Calculated properties

formula, case, functional, remark, result
α-cristobalite SiO2(101) with 4.9 F per nm², "ligand transfer F* + WCl6 → Cl* + WFCl5, which hands Cl to a top Si atom (originally bonded to 3 O and 1 F), 1.63 nm² cell", RPBE//r²SCAN+rVV10, r2SCAN+rVV10 missed its lab check on barriers, "activation barrier (from the adsorbed state) 2.32 eV; transition-state energy (relative to the separated reactants) 2.63 eV; reverse barrier (from the adsorbed products) 2.05 eV; overall barrier (largest rise from any state to a later one, desorption included) 2.63 eV"
2×1-reconstructed Ge(100) with each dimer atom terminated by one H, "reaction Ge-H* + ZnEt2 → Ge-Et* + ZnHEt (ligand's swap with surface hydrogen), 1.28 nm² surface cell", ωB97M-V//r²SCAN+rVV10, not checked against measurements, "activation barrier (from the adsorbed state) 1.68 eV; transition-state energy (relative to the separated reactants) 1.07 eV; reverse barrier (from the adsorbed products) 1.84 eV; overall barrier (largest rise from any state to a later one, desorption included) 1.68 eV"
(0001) surface of β-Si3N4 terminated by NH2 (6.0 nm⁻²) and NH (6.0 nm⁻²), "etch step (*N)2(*NH)SiH + HF(g) → (*N)2(*NH)SiF + H2(g) (HF replacing H), 1.50 nm² surface cell", HSE06-D3(BJ)//r²SCAN+rVV10 with a CCSD(T) cluster correction, r2SCAN+rVV10 missed its lab check on barriers, activation barrier (from the adsorbed state) 2.05 eV
H-covered AlN(000-1) surface, "reaction AlCH3(g) + H* → AlH(CH3)* (insertion in a surface bond) at a surface N atom, three-quarter H coverage of the outermost atoms, 1.00 nm² cell", rev-vdW-DF2//r²SCAN+rVV10, not checked against measurements, activation barrier (from the adsorbed state) 0.79 eV; transition-state energy (relative to the separated reactants) -0.72 eV; reverse barrier 2.00 eV
"hydroxylated α-Al2O3(0001), with 15.3 bridging OH per nm²", "reaction O-H* + (O)2SiCl2* → (O)3SiCl* + HCl (later ligand exchange; following O-H* + SiCl4 → O-SiCl3* + HCl and then O-H* + O-SiCl3* → (O)2SiCl2* + HCl; the grafted Si is bonded to two O of the surface), 1.37 nm² supercell", r²SCAN+rVV10, this method missed its lab check on barriers, "activation barrier 0.42 eV; reverse barrier (from the adsorbed products) 0.23 eV; overall barrier (largest rise from any state to a later one, desorption included) 0.67 eV"
otherwise clean Si(001)-2×1, "reaction SiHCl2* → SiHCl* + Cl* (decomposition of an adsorbed fragment; the group's Cl moves to a surface Si atom that is three or more bonds from its site, and its Si atom bonds to a surface Si atom that is two bonds from its site) at the two atoms of one dimer (Si-SiHCl2 and Si-H), 2.36 nm² cell", rev-vdW-DF2//r²SCAN+rVV10, "r2SCAN+rVV10 missed its lab check on barriers; a state with two lone dangling bonds may have a lower, spin-polarized form; the reference surface relaxed to a lower form", activation barrier 0.53 eV; reverse barrier 0.81 eV
bare MgO(100), "etch step CF4(g) → CF3 (on 1 Mg and 1 O) + F (on 1 Mg), with the surface's Mg-O parted (CF4 breaking its C-F bond), 1.41 nm² cell", RPBE//r²SCAN+rVV10, not checked against measurements; a lower path may exist, activation barrier (from the adsorbed state) 2.53 eV; transition-state energy (relative to the separated reactants) 2.72 eV; reverse barrier 2.62 eV; overall barrier (largest rise from any state to a later one) 2.72 eV
bare W(110) surface, "reaction Et* + H* → C2H6 (ligand's removal by adsorbed hydrogen; following C2H6 → Et* + H*), 1.13 nm² surface cell", r²SCAN+rVV10, not checked against measurements, activation barrier 1.66 eV; reverse barrier (from the adsorbed products) 0.62 eV
α-AlF3(01-12) with one extra AlF3 formula unit, "ligand transfer F* + BCl3 → Cl* + BFCl2, which hands Cl to the added Al atom (originally bonded to 5 F; already with 1 Cl in place of as many F), 1.92 nm² surface cell", HSE06-D3(BJ)//r²SCAN+rVV10, r2SCAN+rVV10 missed its lab check on barriers; a higher saddle may lie on the way; the barrier may be largely the molecule's release from another site; the saddle may be that of another motion, "activation barrier (from the adsorbed state) 1.45 eV; transition-state energy (relative to the separated reactants) 0.42 eV; reverse barrier (from the adsorbed products) 1.09 eV; overall barrier (largest rise from any state to a later one, desorption included) 1.45 eV"
"hydroxylated monoclinic ZrO2(-111) slab with 2.3 terminal OH, 2.3 bridging OH and 2.3 H2O per nm² of surface", "etch step HF(g) → F (on 1 Zr) + H (on 1 O) (HF splitting its H-F bond, starting over Zr and O), 1.33 nm² surface cell", rev-vdW-DF2//r²SCAN+rVV10, not checked against measurements, activation barrier (from the adsorbed state) 0.06 eV; transition-state energy (relative to the separated reactants) -0.66 eV; reverse barrier 0.72 eV
amorphous phase of Ga2O3, "reaction Ga-O + H2 → Ga-H + H-O of one molecule with one Ga-O bond, one scissile bond of 1.79 Å selected for a low-lying transition state, with 4 O around the target Ga and 2 Ga around the leaving O, whose other bond is at 103° to it", r²SCAN on r²SCAN+rVV10 geometries, "barely checked against measurements; a learned potential made the glass; other bonds change too; probably about 0.2 eV too low, to judge by coupled cluster on molecules; the search is unsure in glasses with a metal; reducing the cations instead may be far more favourable", activation barrier (from the molecule's lowest state beside the bond) 0.28 eV